First-principles data

PET-OMat-S (machine-learned potential) predicts that AgCu2AsSe4 [Fmm2] has a volume of 23 Å³/atom.

r²SCAN predicts that SnAuNiSb (11-20) [P3m1, #156] (4.1 Å thick film) (remark: doubtful) has a work function of 4.4 eV.